First-principles data

Compound & Symmetry & Method & Remark & Mixing energy relative to FePdNi2B2 and FePtNi2B2 in the Fmm2 structure [meV atom⁻¹] \\
\hline
Ni4PtPdFe2B4 & No. 38 & r2SCAN+rVV10 & doubtful: it includes the strain energy of another functional's geometry & -0.477 \\